a single Ni atom adsorbed on TiN(111) with a monolayer of NH in the positions the next N layer would occupy was studied in r2SCAN+rVV10 (remark: an idealized termination), where its distance to the closest N atom at the energetically most favorable site equals 1.87 Å, its adatom height at the lowest-energy site, relative to the outermost atom of the clean surface equals -0.40 Å, its Bader charge at the most stable site equals 0.43 e and its absolute Hirshfeld spin moment of the adatom at its most stable site equals 0.00 μ_B.

Within r2SCAN+rVV10, one adsorbed Ir atom on the bare (10-10) surface of GaN is found to have a distance to the closest N atom at the energetically most favorable site of 1.89 Å, an adatom height at the lowest-energy site, relative to the outermost atom of the clean surface of 1.55 Å, a Bader charge at the most stable site of -0.05 e and an absolute Hirshfeld spin moment of the adatom at its most stable site of 0.90 μ_B.